Simulation summary

HSE06 with spin–orbit coupling gives Ga4As3N [P-43m] a thermopower S (undoped, T = 300 K) of -10 μV K⁻¹, a thermopower S (undoped, T = 600 K) of -12 μV K⁻¹ and a thermopower S (undoped, T = 900 K) of -7 μV K⁻¹. r²SCAN with spin–orbit coupling predicts that YZnPO [R-3m] has a Sa (undoped, 900 K) of 265 μV K⁻¹ and a Seebeck coefficient along c at zero doping and T = 900 K of -877 μV K⁻¹. HSE06 with spin–orbit coupling predicts that Sr2CaIn2As4 [C2/m] has a Seebeck coefficient along the most conductive principal axis at 600 K without doping of -679 μV K⁻¹, a Seebeck coefficient along the most conductive principal axis at 900 K without doping of -501 μV K⁻¹, an intrinsic Seebeck coefficient along the second most conductive axis at 600 K of 203 μV K⁻¹, an intrinsic Seebeck coefficient along the second most conductive axis at 900 K of 218 μV K⁻¹, a Seebeck coefficient S of the undoped material at 600 K along the principal axis of lowest conductivity of 308 μV K⁻¹ and a Seebeck coefficient S of the undoped material at 900 K along the principal axis of lowest conductivity of 186 μV K⁻¹. r²SCAN with spin–orbit coupling gives Ag5(PO4)Te [P4/nmm] (remark: The undoped crystal's own electrons and holes change the coefficient by 10 μV/K or more up to 10¹⁹ per cm³ at 900 K, and the second set's often at heavier doping and lower temperature too. Those values hang on the gap, and on giving electrons and holes the same relaxation time. r2SCAN usually makes a gap too narrow. HSE06 gives these bands a gap of 1.37 eV) a Sa (undoped, 600 K) of 104 μV K⁻¹, a Sa (undoped, 900 K) of 116 μV K⁻¹, a Seebeck coefficient along c at zero doping and T = 600 K of -527 μV K⁻¹ and a Seebeck coefficient along c at zero doping and T = 900 K of -401 μV K⁻¹. r²SCAN with spin–orbit coupling predicts that Nb3S5 [P1] (remark: The undoped crystal's own electrons and holes change the coefficient by 10 μV/K or more up to 10²⁰ per cm³ at 300 K, up to 10²⁰ at 600 K and up to 10²⁰ at 900 K, and the second set's often at heavier doping and lower temperature too. Those values hang on the overlap, and on giving electrons and holes the same relaxation time. r2SCAN can close a real gap. HSE06 gives these bands no gap) has a Seebeck coefficient S of the undoped material at room temperature along the principal axis of lowest conductivity of -40 μV K⁻¹, a Seebeck coefficient S of the undoped material at 600 K along the principal axis of lowest conductivity of 35 μV K⁻¹ and a Seebeck coefficient S of the undoped material at 900 K along the principal axis of lowest conductivity of 53 μV K⁻¹. r²SCAN with spin–orbit coupling predicts that SrMg2Sb2 [P-3m1] (remark: The undoped crystal's own electrons and holes change the coefficient by 10 μV/K or more up to 10¹⁸ per cm³ at 900 K, and the second set's often at heavier doping and lower temperature too. Those values hang on the gap, and on giving electrons and holes the same relaxation time. r2SCAN usually makes a gap too narrow. HSE06 gives these bands a gap of 1.27 eV) has a thermopower S (undoped, T = 600 K) of -213 μV K⁻¹ and a thermopower S (undoped, T = 900 K) of -183 μV K⁻¹. HSE06 with spin–orbit coupling predicts that CdZnSeS [P3m1] has a thermopower S (undoped, T = 900 K) of -603 μV K⁻¹. r²SCAN with spin–orbit coupling predicts that BiTeSe [C2/m] (remark: The undoped crystal's own electrons and holes change the coefficient by 10 μV/K or more up to 10¹⁹ per cm³ at 600 K and up to 10²⁰ at 900 K, and the second set's often at heavier doping and lower temperature too. Those values hang on the gap, and on giving electrons and holes the same relaxation time. r2SCAN usually makes a gap too narrow. HSE06 gives these bands a gap of 0.33 eV) has a Seebeck coefficient S of the undoped material at room temperature along the principal axis of lowest conductivity of 92 μV K⁻¹, a Seebeck coefficient S of the undoped material at 600 K along the principal axis of lowest conductivity of 209 μV K⁻¹ and a Seebeck coefficient S of the undoped material at 900 K along the principal axis of lowest conductivity of 222 μV K⁻¹. HSE06 with spin–orbit coupling predicts that Cu3Au-type Pt3Pb has a thermopower S (undoped, T = 300 K) of 29 μV K⁻¹, a thermopower S (undoped, T = 600 K) of 26 μV K⁻¹ and a thermopower S (undoped, T = 900 K) of 15 μV K⁻¹. r²SCAN with spin–orbit coupling predicts that Y2GeNbN5 [Cmc2_1] (remark: The undoped crystal's own electrons and holes change the coefficient by 10 μV/K or more up to 10¹⁸ per cm³ at 600 K and up to 10¹⁹ at 900 K, and the second set's often at heavier doping and lower temperature too. Those values, of which some even have their sign reversed, hang on the gap, and on giving electrons and holes the same relaxation time. r2SCAN usually makes a gap too narrow. HSE06 gives these bands a gap of 1.09 eV) has a Sa (undoped, 300 K) of -649 μV K⁻¹, a Sa (undoped, 600 K) of -394 μV K⁻¹, a Sa (undoped, 900 K) of -308 μV K⁻¹, an intrinsic Sbb(300 K) of -191 μV K⁻¹, an intrinsic Sbb(600 K) of 26 μV K⁻¹ and an intrinsic Sbb(900 K) of 102 μV K⁻¹. r²SCAN with spin–orbit coupling gives Tb2SnS5 [Pbam] (remark: The undoped crystal's own electrons and holes change the coefficient by 10 μV/K or more up to 10¹⁹ per cm³ at 600 K and up to 10²⁰ at 900 K, and the second set's often at heavier doping and lower temperature too. Those values, of which some even have their sign reversed, hang on the gap, and on giving electrons and holes the same relaxation time. r2SCAN usually makes a gap too narrow. In the DFT code and without spin-orbit coupling, HSE06 gives these bands a gap of 0.93 eV) a Seebeck coefficient along c at zero doping and T = 300 K of -655 μV K⁻¹, a Seebeck coefficient along c at zero doping and T = 600 K of -360 μV K⁻¹ and a Seebeck coefficient along c at zero doping and T = 900 K of -262 μV K⁻¹. r²SCAN with spin–orbit coupling predicts that delta-Sb2Te (remark: The undoped crystal's own electrons and holes change the coefficient by 10 μV/K or more up to 10¹⁹ per cm³ at 300 K, up to 10²⁰ at 600 K and up to 10²⁰ at 900 K, and the second set's often at heavier doping and lower temperature too. Those values, of which some even have their sign reversed, hang on the gap, and on giving electrons and holes the same relaxation time. r2SCAN usually makes a gap too narrow) has a thermopower S (undoped, T = 300 K) of 39 μV K⁻¹, a thermopower S (undoped, T = 600 K) of 13 μV K⁻¹ and a thermopower S (undoped, T = 900 K) of -7 μV K⁻¹.